DFT results

formula	space group	system	theory	remark	vacancy–Al distance (4 nearest Al atoms) [Å]
zinc-blende AlAs	F-43m	vacancy on As's site, charge +1	r2SCAN	a lower structure may have been missed; this charge state may not be the stable one	2.39